First-principles data

formula, symmetry, functional, remark, result, measured
orthorhombic VO₂, Pmma, DFT-HSE06, -, theoretical lowest direct bandgap 2.13 eV; crystallographic density Dx 4.72 g cm⁻³, VO2 (P21/c): density 4.65 g/cm³ (specific gravity)
hexagonal Mg₄InPSe₄, P6₃mc, r2SCAN+rVV10, -, E_form -1.21 eV per atom, -
monoclinic Ti₄O₃N₂, C2, DFT-r2SCAN, -, magnetic moment per atom 0.00 Bohr magnetons per atom, -
monoclinic TiPt, P2₁/m, DFT-r2SCAN, the magnetic order is undecided, largest local moment 0.35 μB; net magnetization 0.00 T; magnitude of the spin polarisation of the Fermi-level density of states 0.00 %; energy advantage of parallel spin alignment over the best alternative arrangement -2.9 meV per magnetic atom, -
monoclinic BiVO₃, P2₁/c, r2SCAN+U, -, theoretical lowest direct bandgap 1.33 eV, -
hexagonal BaAgSb, P6₃/mmc, r2SCAN+rVV10, -, crystallographic density Dx 6.52 g cm⁻³; energy relative to competing phases -105 meV per atom; cohesive energy per atom 3.66 eV per atom, -
tetragonal TiNbWAu, P4/nmm, DFT-r2SCAN, -, magnetic moment per atom 0.00 Bohr magnetons per atom, -
rhombohedral Sc₃Ti₅N₈, R3̄m, DFT-r2SCAN, -, "ω_log (r2SCAN) 34.1 meV; λL (clean limit, r2SCAN) 47 nm; r2SCAN superconducting coherence length in the clean limit 134 nm; r2SCAN superconducting gap anisotropy on the Fermi surface 61 %; λ⟨ω²⟩ (r2SCAN) 1037 meV²", -